GaPd<sub>2</sub>LaMg (I-4m2, no. 119), Si<sub>Ga</sub>, 1 out of 5
functional: DFT-r2SCAN
density of states N(E) averaged over approximately E<sub>F</sub> ± 0.4 eV: 0.572 states/eV per atom

TaSiTe (P4/nmm), I substituting for Te, 1 in 8
functional: r²SCAN+rVV10
density of states N(E) averaged over approximately E<sub>F</sub> ± 0.4 eV: 0.437 states/eV per atom